Computed values

* IrPt₁₂Ga₃ in P4/mmm, no. 123: SevenNet-0 (machine-learned potential) bulk modulus B 229 GPa
* ZrRhGa in P-62m, no. 189: r2SCAN+SOC density of electronic states g(E) within roughly 0.2 eV on either side of the Fermi level 0.564 states/eV per atom
* MgIrRhAl in F-43m, +3% biaxial strain in the (001) plane: WC density of electronic states g(E) within roughly 0.2 eV on either side of the Fermi level 0.290 states/eV per atom, mean Fermi speed 8.575 10⁵ m/s
* ZnPbO₃ in R-3, no. 148: MACE-MPA-0 (machine-learned potential) energy relative to the R3c ordering 21.27 meV/atom
* Ti₆Co₄Si₃Ge₃ in Amm2, no. 38: SevenNet-0 (machine-learned potential) lowest optical phonon frequency at Γ (imaginary shown as negative) 55.24 cm-1
* Zr2ZnN in Cmcm: MACE-MPA-0 (machine-learned potential) bulk modulus B 138 GPa
* Mo₄S₂Te₃Se₃ in Pm, no. 6: r2SCAN+rVV10 bulk modulus B 48 GPa
* Tl₂SCl₄Br₂ in I4/mmm, no. 139: PET-OMat-S (machine-learned potential) (remark: without LO-TO splitting) highest phonon wavenumber at q = 0 (without LO–TO splitting) 319 cm-1
* In₂B₂As₃P in Fmm2, no. 42: DFT (r2SCAN) density ρ 5.349 g/cm³, nearest-neighbor distance averaged over all atoms 2.222 Å, a 7.385 Å, unit-cell parameter b 7.460 Å, cell parameter along the c axis 11.43 Å, average of the 2 shortest interatomic distances from the P site 2.061 Å
* Cu2MoSe4 in I-42m: rev-vdW-DF2 electron band mass 1.17 m_e
* Ga₂S₃ in Cm, no. 8, +1.6% uniaxial strain along [001]: DFT (r2SCAN) (remark: doubtful) mh* (harmonic average over directions) 1.112 m_e
* Au₇Cu₂In₂ in Immm, no. 71, +1.5% biaxial strain in the (001) plane: vdW-DF2 density of electronic states g(E) within roughly 0.4 eV on either side of the Fermi level 0.307 states/eV per atom
* CaSnTe₂ in P4/mmm, no. 123: hybrid DFT (HSE06) elastic tensor component C44 14.76 GPa, ν (Hill average) 0.249, longitudinal sound velocity vl (polycrystalline) 3.788 km s⁻¹, transverse elastic wave velocity in the polycrystal 2.189 km s⁻¹, Debye temperature derived from elastic moduli 226.8 K
* LuFeGe2 in Cmcm, -1.5% biaxial strain in the (001) plane: hybrid DFT (HSE06) calculated band gap Eg 0.00 eV
* MnNi₃Al₂ in P-3m1, no. 164: PBEsol+DMFT maximum long-time d-shell magnetic moment in the paramagnetic phase 3.463 Bohr magnetons, maximum instantaneous local moment of a d shell 3.632 Bohr magnetons
* CdHfO₃ in R32, no. 155, R3 order with 12% unlike pairs: hybrid DFT (HSE06) energy relative to the R-3 ordering 176.7 meV/atom
* Cd₃SbCl₃ in Pm-3m, no. 221: DFT-PBEsol ν (Hill average) 0.324, longitudinal sound velocity vl (polycrystalline) 3.872 km s⁻¹, transverse elastic wave velocity in the polycrystal 1.975 km s⁻¹, Debye temperature derived from elastic moduli 224.0 K
* β-Al2TiO5 in Cmcm, +2% uniaxial strain along [001]: DD-r2SCANH calculated smallest direct gap 5.986 eV
* MoPt₂Cu in I4/mmm, no. 139: MACE-MPA-0 (machine-learned potential) formation enthalpy -0.21 eV/atom
* InTiTe2 in P4/mmm: DFT (r2SCAN) mean atomic volume 27.6 Å3/atom
* Sc₂MgGeO₅ in P3m1, no. 156: rev-vdW-DF2 mean atomic volume 12.2 Å3/atom
* Sc₃S₄ in C2/m, no. 12: AM05 (remark: doubtful: it includes the strain energy of another functional's geometry) formation enthalpy -2.04 eV/atom
* Mg₃ZnSTe₃ in R3m, no. 160: DFT (r2SCAN) formation enthalpy -1.03 eV/atom
* HfNb₂P in Cmcm, no. 63, at 5 GPa: DFT (r2SCAN) mean atomic volume 16.9 Å3/atom